| Compound | Space group | observed | Theory | Remark | Result |
|---|---|---|---|---|---|
| gamma-TeO2 | - | TeO2 (paratellurite, P41212): thermal conductivity = 3 W/(m K) (in the basal plane), thermal conductivity = 3 W/(m K) (single crystal) | DFT (r2SCAN) | - | lattice thermal conductivity along a at 300 K by the Boltzmann equation in r2SCAN 2.92 W/(m K); lattice thermal conductivity along b at 300 K by the Boltzmann equation in r2SCAN 2.33 W/(m K); lattice thermal conductivity along c at 300 K by the Boltzmann equation in r2SCAN 2.36 W/(m K); free path beyond which half of the heat is carried at 300 K by the Boltzmann equation in r2SCAN 22.5 nm; mean lattice thermal conductivity with one isotope of each element at 300 K by the Boltzmann equation in r2SCAN 2.55 W/(m K); share of the heat-carrying phonons' scattering that is by four-phonon collisions at 300 K by the Boltzmann equation in r2SCAN 11.1 % |
| La2CrO6 | C2/c | - | DFT (r2SCAN) | - | lattice thermal conductivity along a at 300 K by the Boltzmann equation in r2SCAN 1.50 W/(m K); lattice thermal conductivity along b at 300 K by the Boltzmann equation in r2SCAN 2.33 W/(m K); lattice thermal conductivity along c at 300 K by the Boltzmann equation in r2SCAN 2.64 W/(m K); free path beyond which half of the heat is carried at 300 K by the Boltzmann equation in r2SCAN 11.9 nm; mean lattice thermal conductivity with one isotope of each element at 300 K by the Boltzmann equation in r2SCAN 2.12 W/(m K); share of the heat-carrying phonons' scattering that is by four-phonon collisions at 300 K by the Boltzmann equation in r2SCAN 20.3 % |
| LaHfSbO6 | P312 | - | DFT (r2SCAN) | - | lattice thermal conductivity along a at 300 K by the Boltzmann equation in r2SCAN 6.74 W/(m K); lattice thermal conductivity along b at 300 K by the Boltzmann equation in r2SCAN 6.74 W/(m K); lattice thermal conductivity along c at 300 K by the Boltzmann equation in r2SCAN 4.72 W/(m K); free path beyond which half of the heat is carried at 300 K by the Boltzmann equation in r2SCAN 29.4 nm; mean lattice thermal conductivity with one isotope of each element at 300 K by the Boltzmann equation in r2SCAN 6.08 W/(m K); share of the heat-carrying phonons' scattering that is by four-phonon collisions at 300 K by the Boltzmann equation in r2SCAN 3.9 % |
| stannite CuZn2GaS4 | - | - | DFT (r2SCAN) | - | lattice thermal conductivity along a at 300 K by the Boltzmann equation in r2SCAN 15.91 W/(m K); lattice thermal conductivity along b at 300 K by the Boltzmann equation in r2SCAN 15.91 W/(m K); lattice thermal conductivity along c at 300 K by the Boltzmann equation in r2SCAN 16.61 W/(m K); free path beyond which half of the heat is carried at 300 K by the Boltzmann equation in r2SCAN 314.3 nm; mean lattice thermal conductivity with one isotope of each element at 300 K by the Boltzmann equation in r2SCAN 16.39 W/(m K); share of the heat-carrying phonons' scattering that is by four-phonon collisions at 300 K by the Boltzmann equation in r2SCAN 14.0 % |
| Sr2GeSe2S2 | Ama2 | - | DFT (r2SCAN) | - | lattice thermal conductivity along a at 300 K by the Boltzmann equation in r2SCAN 0.92 W/(m K); lattice thermal conductivity along b at 300 K by the Boltzmann equation in r2SCAN 0.90 W/(m K); lattice thermal conductivity along c at 300 K by the Boltzmann equation in r2SCAN 0.93 W/(m K); free path beyond which half of the heat is carried at 300 K by the Boltzmann equation in r2SCAN 18.5 nm; mean lattice thermal conductivity with one isotope of each element at 300 K by the Boltzmann equation in r2SCAN 0.93 W/(m K); share of the heat-carrying phonons' scattering that is by four-phonon collisions at 300 K by the Boltzmann equation in r2SCAN 9.7 % |
| KSmO2 | R-3m | - | DFT (r2SCAN) | - | lattice thermal conductivity along a at 300 K by the Boltzmann equation in r2SCAN 9.30 W/(m K); lattice thermal conductivity along b at 300 K by the Boltzmann equation in r2SCAN 9.30 W/(m K); lattice thermal conductivity along c at 300 K by the Boltzmann equation in r2SCAN 3.49 W/(m K); free path beyond which half of the heat is carried at 300 K by the Boltzmann equation in r2SCAN 27.5 nm; mean lattice thermal conductivity with one isotope of each element at 300 K by the Boltzmann equation in r2SCAN 7.53 W/(m K); share of the heat-carrying phonons' scattering that is by four-phonon collisions at 300 K by the Boltzmann equation in r2SCAN 9.0 % |
| CaGaP | Pnma | - | DFT (r2SCAN) | without scattering by electrons; metallic, and in good metals electrons carry most of the heat; the lattice part leaves out scattering by electrons, so may be too high | lattice thermal conductivity along a at 300 K by the Boltzmann equation in r2SCAN 3.15 W/(m K); lattice thermal conductivity along b at 300 K by the Boltzmann equation in r2SCAN 5.68 W/(m K); lattice thermal conductivity along c at 300 K by the Boltzmann equation in r2SCAN 3.00 W/(m K); mean lattice thermal conductivity with one isotope of each element at 300 K by the Boltzmann equation in r2SCAN 3.97 W/(m K); lattice thermal conductivity in its best direction at 300 K by the Boltzmann equation in r2SCAN 5.68 W/(m K) |
| Cu2GeSeS2 | Imm2 | - | DFT (r2SCAN) | without scattering by electrons | lattice thermal conductivity along a at 300 K by the Boltzmann equation in r2SCAN 5.62 W/(m K); lattice thermal conductivity along b at 300 K by the Boltzmann equation in r2SCAN 4.47 W/(m K); lattice thermal conductivity along c at 300 K by the Boltzmann equation in r2SCAN 4.31 W/(m K); mean lattice thermal conductivity with one isotope of each element at 300 K by the Boltzmann equation in r2SCAN 4.83 W/(m K); lattice thermal conductivity in its best direction at 300 K by the Boltzmann equation in r2SCAN 5.62 W/(m K) |